NiO4Os (Cmmm) by r2SCAN+U => bulk modulus 187 GPa